Simulation summary

Formula	Symmetry	System	Functional	Remark	Result
rearranged OH-terminated amorphous SiO₂ after adsorption of 5.5 HF/nm²	-	1.45 nm² surface cell	r2SCAN+rVV10	a rebuilt layer, which a real surface needn't reach; one patch of a glass that a learned potential made	mean Bader charge per added hydrogen atom bonded to 1 O 0.65 e; ⟨d(H–O)⟩ for added H bonded to 1 O 1.003 Å
CaIr2B2	Fddd	r2SCAN structure, axes a < b < c	LAK + Boltzmann transport with a constant mean free path	not checked against measurements	transverse Lorentz-force magnetoresistance Δρ/ρ (mean over three axes, B × MFP = 100 T nm) 1.5 %; transverse Lorentz-force magnetoresistance Δρ/ρ (mean over three axes, B × MFP = 1000 T nm) 52 %; longitudinal orbital magnetoresistance Δρ/ρ at Bℓ = 100 T nm, averaged over three axes 0.77 %; longitudinal orbital magnetoresistance Δρ/ρ at Bℓ = 1000 T nm, averaged over three axes 14 %
F* on Ru(0001) with 3.9 pre-adsorbed CO* per nm²	-	surface cell area 1.02 nm²	rev-vdW-DF2	this method missed its lab check on clean surfaces	adsorption energy ΔE_ads (exothermic negative) -4.32 eV; ΔE_ads relative to the clean surface (positive = weaker adsorption) -0.04 eV
gas-phase dissociation YCl2(NEtMe)⁻ → YCl2 + NEtMe⁻	-	-	ωB97M-V//ωB97X-D3(BJ)	not checked against measurements	dissociation energy (T = 0 K) 4.16 eV
CHCHCCCHC* on Ir(211)	-	-	optB88-vdW//rev-vdW-DF2	the same calculation in rev-vdW-DF2 missed its lab check	formation energy relative to CH₄(g) and H₂(g) 6.01 eV
hydroxylated monoclinic ZrO2(-111), with 4.5 bridging OH per nm²	-	reaction O-H* + Zr(NMe2)4 → O-Zr(NMe2)3* + HNMe2 (Zr(NMe2)4 = tetrakis(dimethylamido)zirconium) at a full inhibitor layer of acetic acid (bound by AcOH + OH* → C2H3O2* + H2O; 4.5 per nm²), less one molecule per cell,, 1.33 nm² cell	HSE06-D3(BJ)//r2SCAN+rVV10	not checked against measurements	reaction energy with the products still adsorbed, referenced to the separated reactants -1.65 eV; reaction energy between isolated reactants and isolated products -2.09 eV
AlMe3 adsorbed on Cu(100), with half a layer of Cl in fourfold hollows (c(2×2))	-	0.99 intact molecules per nm²	r2SCAN+rVV10	-	E_def(surface) 0.01 eV; distortion energy of the adsorbate, E_dist,ads 0.03 eV; adsorbate-surface interaction energy E_int at the adsorbed geometry -0.55 eV; non-local van der Waals contribution to the adsorption energy -0.32 eV
TiN(111), with a full layer of O in the places of the next N, and H on one O in three	-	C atom (in C4HF5, which has no bond to the surface; bonded to H and 2 C) of reacted hexafluorobutadiene (split into C4HF5 (with H from the slab, with no bond to the surface) and HF (with H from the slab, with no bond to the surface)), coverage 1.08 per nm²	PBEsol ΔSCF on r2SCAN+rVV10 geometries	not checked against measurements; an idealized termination; other products may be lower; a charge-transfer final state, so the main line may lie higher	core-level C 1s binding-energy shift (relative to C bonded to 2 C and F in gaseous C4F6, after adding the adsorbate-free surface's work function) -5.63 eV
aqueous conversion of [Ni(C2H4N4)(OH)(H2O)4]⁺ (octahedral, triplet, ligand bound by 1 ring N, protonated at ring N) to [Ni(C2H3N4)(H2O)5]⁺ (octahedral, triplet, ligand bound by 1 ring N)	-	balanced by liquid water; ligand, in any protonation state: 3-amino-1,2,4-triazole	ωB97M-V/SMD//B3LYP-D4 with 12 explicit outer waters and a learned potential's vibrations	not checked against measurements; unsure by about 10 kJ/mol	ΔG° at 25 °C 11.0 kJ mol⁻¹
surface reaction chain-C6(ads) → CCCC(ads) + C2(ads) on the Si-terminated (111) surface of CoSi₂	-	chain-C6: a chain of bare carbon atoms	RPBE//rev-vdW-DF2	not checked against measurements; the surface itself rearranges	reaction energy for separately adsorbed reactants and products 0.30 eV
reaction MoCp2* + O* → Mo(cyclo[CCHCHCHCH])(Cp)* + OH* on Mo(111)	-	-	rev-vdW-DF2	this method puts whole depositions too far uphill	reaction energy for separately adsorbed reactants and products 0.43 eV
gaseous AsClBr⁻	-	singlet, anion of: bromochloroarsenic	ωB97X-D3(BJ)	a ground state's spin is unsure	As–Cl separation 2.264 Å; As–Br separation 2.415 Å; angle Br-As-Cl 98 °
the gas-phase silylation RhCl3 + Si2H6 → Rh(SiH3)Cl2 + SiH3Cl	-	-	PBE0-D3(BJ)//ωB97X-D3(BJ)	not checked against measurements; a ground state's spin is unsure	ΔrH(298 K) -177.8 kJ mol⁻¹
bare Ag(111)	-	ordered monolayer of the thiol C4H10S (R-SH → RS* + ½ H2, R = butyl), 3.97 molecules per nm², 2 per cell	BEEF-vdW on rev-vdW-DF2 geometries	this kind of calculation missed its lab check; without the metal adatoms that real thiolates bind; such changes were mostly too negative	work function difference (coated minus uncoated) -0.37 eV
single N-for-O substitution in an amorphous oxide with cation composition In:Ga:Zn = 10:1:1	-	threefold O site in the pristine host, with Ga at 1.84 Å and In at 2.04 and 2.14 Å	HISS	a learned potential made the glass; not checked against measurements, and a related check on crystals missed; one site in one model	energy of reaction of ½N₂ with the oxygen vacancy of charge 0 to give a filled site of charge -1 (Fermi level at the bottom of the conduction band, negative if energetically favourable) 0.39 eV; energy of reaction of ½N₂ with the oxygen vacancy of charge +2 to give a filled site of charge -1 (Fermi level at the bottom of the conduction band, negative if energetically favourable) -0.19 eV
Al₂O₃(0001) (α phase, clean surface)	-	Cl atom (in Cl3Si; bonded to Si; one of 2 alike) of reacted SiCl4 (split into Cl3Si (on Al and O) and Cl (on Al)), at a coverage of 0.73/nm²	r2SCAN ΔSCF on r2SCAN+rVV10 geometries	its lab check passed, but had no case like this; other products may be lower	BE(Cl 2p3/2) relative to E_vac of the surface prior to adsorption (single-line experimental calibration) 205.11 eV
exit-channel complex of the gas-phase SiCl(CH₃)₃ + Si(O)(OSiH₃)₃ → SiCl(CH₂)(CH₃)₂ + Si(OH)(OSiH₃)₃ reaction	-	doublet; second reactant: a molecular model of a non-bridging oxygen, which is an Si-O radical; surface modeled: silica	ωB97M-V//ωB97X-D3(BJ)	not checked against measurements	ΔH_298 with respect to the isolated reactants -108.8 kJ mol⁻¹
amorphous Si₃N₄ surface with 4.3 F/nm² and 4.3 NH/nm²	-	etch step (*N)2SiF2 + CF4(g) → (*N)SiF3 + *N(CF3) (CF4 breaking the Si-N back bond; once the site has reacted with 1 HF), 1.16 nm² slab cell, reaction at the Si with starting bonds of 1.58 and 1.58 Å to F and 1.72 and 1.74 Å to N, of which the 1.72 Å one is cleaved	RPBE//r2SCAN+rVV10	not checked against measurements; its edge-sharing tetrahedra may be unusually reactive; one patch of a glass that a learned potential made; one site of one small amorphous model; the surface is metastable, as it has a lower form	ΔE (separated reactants → product) -0.07 eV
inner-sphere complex formation in water ([Mo(H₂O)₆]³⁺ + F⁻ ⇌ [MoF(H₂O)₅]²⁺ + H₂O)	-	-	r2SCAN-D4/SMD//B3LYP-D4 with 12 explicit outer waters	the same calculation in ωB97M-V/SMD missed its lab check; the method's mean absolute error on like measurements is 1.9 log units	log10 of the stability constant at 25 °C 4.4
Rb₃Cu₈Se₆	C2/m, #12	r2SCAN-optimized geometry with lattice parameters b < c < a	r2SCAN + Boltzmann transport with a constant mean free path	this method missed its lab check; so anisotropic that a polycrystal's value can lie far from the mean	ordinary ⟨RH⟩ (295 K, B → 0, orientation average) 6.09 ×10⁻¹⁰ m³/C
amorphous InGaZnO₄ quenched at 270 K/ps	-	In atom (bonded to 6 O at 2.15 to 2.35 Å), sample 5, generated by quenching, no defect introduced	HSE06 on r2SCAN geometries	such values missed their lab check, which had only other elements; a learned potential made the glass	¹¹⁵In quadrupolar coupling constant C_Q -168 MHz
gas-phase reaction Si2H6 → SiH3SiH + H2	-	-	r2SCAN+rVV10//PBE0-D3(BJ)	not checked against measurements	ΔrH(298 K) 247.1 kJ mol⁻¹
amorphous HfO2 with 6.7 OH per nm²	-	reaction O-H* + Hf(NMe2)4 → O-Hf(NMe2)3* + HNMe2 (Hf(NMe2)4 = tetrakis(dimethylamido)hafnium) at a full inhibitor layer of methoxytrimethylsilane (bound by SiMe3(OMe) + H* → SiC3H9* + CH4O; 2.5 per nm²), less one molecule per cell,, 1.19 nm² cell, gas at 10 Pa	transition-state theory on r2SCAN+rVV10	not checked against measurements; from a constrained structure, not a true saddle; one patch of a glass that a learned potential made; with estimated vibrations	log10 of the site-normalized net reaction rate in s⁻¹ at 150 °C, with competing channels neglected 4.1; log10 of the site-normalized net reaction rate in s⁻¹ at 250 °C, with competing channels neglected 4.1; log10 of the site-normalized net reaction rate in s⁻¹ at 350 °C, with competing channels neglected 3.6
gas-phase dissociative ionization e⁻ + In(iPr-fmd)2 → In(iPr-fmd) + iPr-fmd⁺ (rearranged) + 2 e⁻	-	iPr-fmd: N,N'-diisopropylformamidinato	B2GP-PLYP-D3(BJ)//ωB97X-D3(BJ)	not checked against measurements	thermodynamic threshold energy at 0 K 7.14 eV